Computed values

HgO6Sn2Sr (Pmc2_1) | r2SCAN meta-GGA | net magnetic moment μ 0.0 μ_B/atom
TlBiHg2Te4 (P-3m1) | r2SCAN with spin-orbit coupling | r2SCAN+SOC band gap 0.16 eV | topological gap Δ_topo at the r2SCAN level 0.00 eV
BaGeP2S6 (P2_1) | r2SCAN, of the electrons alone, at long wavelengths | birefringence 0.148 | refractive index 2.326
Li3NiO5U (Cm) | r2SCAN meta-GGA | net magnetic moment μ 0.0 μ_B/atom